* Ir3RhIn4 [I4/mmm]: MACE-MPA-0 (machine-learned potential) E_f -0.16 eV atom⁻¹